DFT results

Formula	Space group	Case	Theory	Remark	Result
Ag5Pd3	Amm2	-	PET-OMat-S (machine-learned potential)	-	formation energy from the elements -0.06 eV per atom
ZrTiIr4Cu2	P4/mmm	at 6 gigapascals	DFT-r2SCAN	-	DOS near E_F (about ±0.4 eV) 0.695 states/eV per atom
HfPdNiAl	F-43m	on the lattice of HfPdAuAl	DFT-PBEsol	-	DOS near E_F (about ±0.2 eV) 0.697 states/eV per atom; average Fermi velocity 4.179 10⁵ m/s; maximum atom-resolved spin moment 0.000 μ_B
YbCuIn2	Cmcm	-	DFT-r2SCAN	-	calculated bandgap 0.00 eV
Rb2TaSBr5	I4mm	fixed Cs2TaSBr5 cell	DFT-HSE06	doubtful	orientationally averaged effective hole mass (harmonic average) 1.682 mₑ
Cd3SbI3	Pm	-	DFT-HSE06	-	calculated bandgap 1.46 eV
La4Tl3	R-3	-	DFT-PBEsol	-	C33 83.29 GPa; C44 12.16 GPa; isotropic Poisson ratio (VRH) 0.350; speed of sound (longitudinal, polycrystalline) 2.759 km/s; transverse acoustic velocity v_T in polycrystalline form 1.327 km/s; Debye temperature Θ_D from the average sound velocity 142.8 K
BaCdAsF	P4/nmm	on the lattice of BaCdSbF	DFT-PBEsol	without LO-TO splitting	top zone-centre optical mode 221 cm-1
Ag2GeTe3	Cmc21	-4.5% biaxial strain in the (100) plane	DFT-HSE06	-	longest Te–X distance (X = first-shell neighbor) 2.817 angstrom; lattice strain Δd/d_0 of the (100) planes 4.815 %
BaPbTa2O6	P4/mmm	under biaxial strain of +1% in the (001) plane	DFT-PBEsol	-	calculated bandgap 0.00 eV
InAl3P3Sb	Pmm2	+1% [001] uniaxial strain	DFT-PBEsol	doubtful	orientationally averaged effective hole mass (harmonic average) 0.249 mₑ
C12H6N2O2S2	P2_1/c	at 4 gigapascals	GW (G₀W₀@r²SCAN)	-	calculated minimum direct band gap 2.117 eV